Simulation summary

## Au2LaBa in #11
r2SCAN meta-GGA results
interband part of Im ε(ω) at a photon energy of 0.5 eV: 49
interband part of Im ε(ω) at a photon energy of 0.75 eV: 38
interband part of Im ε(ω) at a photon energy of 1 eV: 36
interband part of Im ε(ω) at a photon energy of 1.25 eV: 27
interband part of Im ε(ω) at a photon energy of 1.5 eV: 18
interband part of Im ε(ω) at a photon energy of 2 eV: 10